Simulation summary

H_i in ferroelectric orthorhombic HfO2 (charge 0, spin 1/2, about C1 symmetry, nucleus: O with 4 Hf at 2.11 to 2.27 Å, 2.62 Å from the atom with the most spin) was studied in PBEsol on HSE06 geometries (remark: this charge is never the stable one; the electron may be partly the host's own), where its a_iso(¹⁷O) equals -16.1 MHz, its anisotropic ¹⁷O hyperfine coupling constant b (A∥ = a + 2b) equals -8.09 MHz and its integrated spin magnetization in the atom's Voronoi volume equals 0.070 electrons.
Within HSE06, a vacancy of Mg next to a vacancy of O in MgO in Fm-3m (charge -1, spin 1/2, about C4v symmetry, nucleus: O with 6 Mg at 2.09 to 2.14 Å, 2.09 Å from the atom with the most spin, mean of 4 alike) is found to have an a_iso(¹⁷O) of -22.1 MHz, an anisotropic ¹⁷O hyperfine coupling constant b (A∥ = a + 2b) of -3.57 MHz, an electric quadrupole interaction constant eQV_zz/h of O-17 of -0.47 MHz, a quadrupolar asymmetry parameter ηQ of 0.82, an integrated spin magnetization in the atom's Voronoi volume of 0.025 electrons and a s-projected spin magnetization within the atom's PAW sphere of 0.003 electrons.
Ir_Si in low quartz (SiO2) (charge -3, spin 1, about C1 symmetry, nucleus: O with 1 Si at 1.69 Å and 1 Ir at 1.91 Å, part of the defect, 1.91 Å from the atom with the most spin) was studied in PBEsol on HSE06 geometries (remark: the ground state is unsure), where its a_iso(¹⁷O) equals -5.81 MHz, its anisotropic ¹⁷O hyperfine coupling constant b (A∥ = a + 2b) equals -15.5 MHz and its integrated spin magnetization in the atom's Voronoi volume equals 0.236 electrons.
Within PBEsol on HSE06 geometries, the (C_Al + O_i) complex in sapphire (Al2O3) (charge +2, spin 1/2, about C1 symmetry, nucleus: O with 1 O at 1.40 Å and 3 Al at 1.93 to 2.09 Å, 3.22 Å from the atom with the most spin) is found to have an a_iso(¹⁷O) of -6.10 MHz, an anisotropic ¹⁷O hyperfine coupling constant b (A∥ = a + 2b) of -9.19 MHz, an electric quadrupole interaction constant eQV_zz/h of O-17 of -17.1 MHz and an integrated spin magnetization in the atom's Voronoi volume of 0.039 electrons.